DFT results

| crystal | space group | case | functional | result |
|---|---|---|---|---|
| AlSi3C3N | R3m | - | r²SCAN+rVV10 | enthalpy of formation -0.63 eV per atom |
| La4Mg2N4S | P-3m1 | - | r²SCAN+rVV10 | shear elastic modulus 66 GPa; E-modulus 166 GPa |
| SrMo2O7 | C2/c | - | DFT (r2SCAN) | enthalpy of formation -2.40 eV per atom |
| BaSn7S8 | Cm | temperature: 300 | Boltzmann equation in r²SCAN+rVV10 | directionally averaged lattice thermal conductivity κL at 300 K from the r2SCAN phonon BTE 1.14 W/m-K; r2SCAN BTE phonon thermal conductivity κph in the direction of poorest heat conduction at 300 K 0.77 W/m-K; max/min LTC anisotropy at 300 K (DFT-r2SCAN + BTE) 2.02; mean relative phonon linewidth at 300 K (BTE, r2SCAN) 3.60 %; off-diagonal share of the lattice thermal conductivity at 300 K from r2SCAN Boltzmann transport 17.56 % |
| Mo2Si2O7 | P-31m | - | r²SCANh | enthalpy of formation -2.50 eV per atom |
| Bi6CdTe4 | P-3m1 | - | HSE06, intrinsic part, bands filled at 300 K | spin Hall conductivity (HSE06) 283 ħ/e S/cm; HSE06 spin Hall conductivity with spin polarization parallel to the spin current 181 ħ/e S/cm |
| InGaTe3Se2 | Cm | - | hybrid DFT (HSE06) | theoretical E_gap 1.11 eV |
| (0001)-oriented Co3Ga3O8 surface | R-3m | - | DFT (r2SCAN) | surface energy γ 1.69 J/m² |
| Mg2BN2Cl | P-6m2 | temperature: 300 | Boltzmann equation in the hybrid HSE06 | mean phonon thermal conductivity at 300 K from Boltzmann transport with the HSE06 hybrid functional 9.55 W/m-K; κL along the lowest-κ direction at 300 K (HSE06, BTE) 5.47 W/m-K; max-to-min anisotropy ratio of the phonon thermal conductivity at 300 K from HSE06 BTE calculations 2.12; HSE06-BTE average phonon linewidth normalized by frequency at 300 K 1.40 %; κC/(κP + κC) at 300 K (phonon BTE, HSE06) 2.36 % |
| ScAl3O6 | R3 | - | DFT (r2SCAN) | shear elastic modulus 127 GPa; E-modulus 322 GPa |
| La4As3 | Pm-3m | - | a learned potential, on a structure that the potential relaxed and DFT didn't | MLIP-relaxed volume (no DFT relaxation) 31.93 Å3/atom; MLFF formation energy E_form of the MLFF-optimised structure without DFT re-optimisation -1.426 eV per atom; MLP-predicted formation energy with respect to competing phases for a structure relaxed by the MLP only, without DFT 82 meV/atom |
| Li2CuAl | F-43m | - | DFT (PBEsol) | shear elastic modulus 36 GPa; E-modulus 91 GPa |